First-principles data

HSE06 run on F6MnNaRb2 (space group I4/mmm) finished: largest on-site spin moment = 3.472 Bohr magnetons
PBEsol run on CdO3Sr2 (space group Immm), neutral Cd-on-Sr antisite, pure-element reservoirs, 30-atom supercell finished: formation energy E_f = 3.51 eV